Task: estimate the DD-PBE0 on HSE06 geometries result for a hafnium–titanium defect pair (Hf(Al)–Ti(Al)) in wurtzite AlN (charge -1, spin 3/2, about C1 symmetry, nucleus: Al with 4 N at 1.82 to 1.91 Å, 3.12 Å from the atom with the most spin) (remark: the ground state is unsure; the isotropic part lacks core polarization).
Answer: isotropic ²⁷Al hyperfine coupling a 12.2 MHz and axial ²⁷Al hyperfine coupling b (A∥ = a + 2b) 0.72 MHz

Q: What does DD-PBE0 on HSE06 geometries give for a chlorine–germanium defect pair (Cl(O)–Ge(Al)) in alpha-Al2O3 (charge -1, spin 1/2, about C1 symmetry, nucleus: Al with 6 O at 1.87 to 2.06 Å, 2.82 Å from the atom with the most spin) (remark: the isotropic part lacks core polarization)?
A: The isotropic ²⁷Al hyperfine coupling a is 41.3 MHz and the axial ²⁷Al hyperfine coupling b (A∥ = a + 2b) is 5.70 MHz.